r²SCAN+rVV10 gives C7H6N4 [P21/c] a mean atoms-in-molecules (AIM) basin volume for C of 10.4 Å3, a mean atoms-in-molecules (AIM) basin volume for H of 6.1 Å3 and a mean atoms-in-molecules (AIM) basin volume for N of 13.1 Å3.
r²SCAN+rVV10 predicts that Na₄TiSe₄ [C2/c, no. 15] has a mean atoms-in-molecules (AIM) basin volume for Na of 10.0 Å3, a mean atoms-in-molecules (AIM) basin volume for Ti of 11.1 Å3 and a mean atoms-in-molecules (AIM) basin volume for Se of 43.1 Å3.
r2SCAN meta-GGA predicts that Ca3Ru2Ge7 [Cmmm] has a mean atoms-in-molecules (AIM) basin volume for Ca of 13.6 Å3, a mean atoms-in-molecules (AIM) basin volume for Ru of 21.5 Å3 and a mean atoms-in-molecules (AIM) basin volume for Ge of 22.2 Å3.
r²SCAN+rVV10 gives ordered Cs₂K₀.₅Na₀.₅Sb [P6̄m2, no. 187] a mean atoms-in-molecules (AIM) basin volume for Cs of 44.1 Å3, a mean atoms-in-molecules (AIM) basin volume for K of 25.9 Å3, a mean atoms-in-molecules (AIM) basin volume for Na of 15.8 Å3 and a mean atoms-in-molecules (AIM) basin volume for Sb of 73.8 Å3.
r2SCAN meta-GGA predicts that Y₂IrCu₂ [C2/c, no. 15] has a mean atoms-in-molecules (AIM) basin volume for Y of 15.8 Å3, a mean atoms-in-molecules (AIM) basin volume for Ir of 28.4 Å3 and a mean atoms-in-molecules (AIM) basin volume for Cu of 18.0 Å3.
r2SCAN meta-GGA predicts that MnRh3 [Pmmn] has a mean atoms-in-molecules (AIM) basin volume for Mn of 9.9 Å3 and a mean atoms-in-molecules (AIM) basin volume for Rh of 15.0 Å3.
r²SCAN+rVV10 gives Ac₆CdGe₂S₁₄ [P3, no. 143] a mean atoms-in-molecules (AIM) basin volume for Cd of 16.7 Å3, a mean atoms-in-molecules (AIM) basin volume for Ac of 24.0 Å3, a mean atoms-in-molecules (AIM) basin volume for Ge of 12.2 Å3 and a mean atoms-in-molecules (AIM) basin volume for S of 28.8 Å3.
r2SCAN meta-GGA gives Sc₃Rh₂Ge₃ [Cmcm, no. 63] a mean atoms-in-molecules (AIM) basin volume for Sc of 11.6 Å3, a mean atoms-in-molecules (AIM) basin volume for Rh of 21.5 Å3 and a mean atoms-in-molecules (AIM) basin volume for Ge of 20.8 Å3.
r2SCAN meta-GGA gives Ca₂Cu₇Zn [P4̄m2, no. 115] a mean atoms-in-molecules (AIM) basin volume for Ca of 13.6 Å3, a mean atoms-in-molecules (AIM) basin volume for Cu of 17.1 Å3 and a mean atoms-in-molecules (AIM) basin volume for Zn of 16.5 Å3.
r2SCAN meta-GGA predicts that Mn₃Ni₁₂In [P4/mmm, no. 123] has a mean atoms-in-molecules (AIM) basin volume for Mn of 10.1 Å3, a mean atoms-in-molecules (AIM) basin volume for Ni of 11.7 Å3 and a mean atoms-in-molecules (AIM) basin volume for In of 13.8 Å3.
r2SCAN meta-GGA gives Ca₂MnRh₂ [C2/c, no. 15] a mean atoms-in-molecules (AIM) basin volume for Ca of 14.3 Å3, a mean atoms-in-molecules (AIM) basin volume for Mn of 18.8 Å3 and a mean atoms-in-molecules (AIM) basin volume for Rh of 28.5 Å3.
r2SCAN meta-GGA gives HoReB4 [Pbam] a mean atoms-in-molecules (AIM) basin volume for Ho of 13.2 Å3, a mean atoms-in-molecules (AIM) basin volume for Re of 14.5 Å3 and a mean atoms-in-molecules (AIM) basin volume for B of 8.5 Å3.
r2SCAN meta-GGA gives La₄Rh₃Cu [Pmm2, no. 25] a mean atoms-in-molecules (AIM) basin volume for La of 23.0 Å3, a mean atoms-in-molecules (AIM) basin volume for Rh of 26.0 Å3 and a mean atoms-in-molecules (AIM) basin volume for Cu of 21.7 Å3.
r2SCAN meta-GGA predicts that La2RuPt [P4/mmm] has a mean atoms-in-molecules (AIM) basin volume for La of 20.6 Å3, a mean atoms-in-molecules (AIM) basin volume for Ru of 25.3 Å3 and a mean atoms-in-molecules (AIM) basin volume for Pt of 27.0 Å3.
r2SCAN meta-GGA predicts that K₄Na₂Si₆O₁₅ [C2/c, no. 15] has a mean atoms-in-molecules (AIM) basin volume for K of 20.8 Å3, a mean atoms-in-molecules (AIM) basin volume for Na of 9.1 Å3, a mean atoms-in-molecules (AIM) basin volume for Si of 2.8 Å3 and a mean atoms-in-molecules (AIM) basin volume for O of 18.6 Å3.
r2SCAN meta-GGA predicts that La3Cu2Au [P-3m1] has a mean atoms-in-molecules (AIM) basin volume for La of 23.7 Å3, a mean atoms-in-molecules (AIM) basin volume for Cu of 24.5 Å3 and a mean atoms-in-molecules (AIM) basin volume for Au of 31.9 Å3.